Simulation summary

Ca4Ga6O12(O2) in R3m, #160, (13-41) surface plane; r²SCAN (remark: may be polar); surface energy per unit area 1.29 J/m2
NaLi4Mg4Zn6Al5Te20 in I-4, (100) surface; r²SCAN; surface energy per unit area 0.52 J/m2